DFT results

compound & symmetry & theory & result \\
\hline
Ta4WGeB2 & I4/mcm & r²SCAN & first-neighbor distance r(B–B) 2.12 Å; NN Ta–B separation 2.41 Å; NN W–B separation 2.46 Å; NN Ta–Ge separation 2.65 Å \\
YPd5Al2 & I4/mmm & r²SCAN & 400–700 nm absorption cross section per volume of a sphere in water in the small-particle limit 14 μm²/μm³; 700–1350 nm absorption cross section per volume of a sphere in water in the small-particle limit 5.5 μm²/μm³ \\
MgO12Re2Sr4 & R-3m & r²SCAN & electric field gradient (EFG) V_zz at magnesium nuclei 0.03 ×10²¹ V/m²; asymmetry parameter η of the Mg EFG tensor 0.00; magnitude of e²qQ/h at the Mg site 0.142 MHz; Mg NQR frequency ν_NQR (highest line) 0.043 MHz; electric field gradient (EFG) V_zz at rhenium nuclei 4.13 ×10²¹ V/m²; asymmetry parameter η of the Re EFG tensor 0.00 \\
B2Nb2W3 & C2/m & r²SCAN & magnitude of e²qQ/h at the B site 0.305 MHz; B NQR frequency ν_NQR (highest line) 0.155 MHz \\
In2Se3 & R-3c & r2SCAN+rVV10 & DOS at E_F 0.006 per eV per atom \\
NbSnTi & P63/mmc & r²SCAN & ε_2^inter(3 eV) 13; ε_2^inter(5 eV) 11 \\
Nb2PdAl3 & P63/mmc & r²SCAN & Nb 4d partial density of states at the Fermi level per eV per Nb atom 0.45; Pd 4d partial density of states at the Fermi level per eV per Pd atom 0.13; Al 3p partial density of states at the Fermi level per eV per Al atom 0.098 \\
Cr5GaIr6 & Immm & r²SCAN & magnetic moment per atom 0.0 Bohr magnetons per atom \\
Ag2F8PbSi & P2/m & r²SCAN & NN Si–F separation 1.68 Å; NN Ag–F separation 2.36 Å; NN Pb–F separation 2.49 Å \\
NaBi3O4Br2 & Amm2 & r²SCAN & E_form -1.4 eV/atom \\
Ag3AlSn & P21/m & r²SCAN & Ag 4d partial density of states at the Fermi level per eV per Ag atom 0.060; Al 3p partial density of states at the Fermi level per eV per Al atom 0.35; Sn 5s partial density of states at the Fermi level per eV per Sn atom 0.081; Sn 5p partial density of states at the Fermi level per eV per Sn atom 0.50 \\
Fe2ScSi2 & I4/mmm & r²SCAN & 400–700 nm absorption cross section per volume of a sphere in water in the small-particle limit 17 μm²/μm³; 700–1350 nm absorption cross section per volume of a sphere in water in the small-particle limit 6.2 μm²/μm³ \\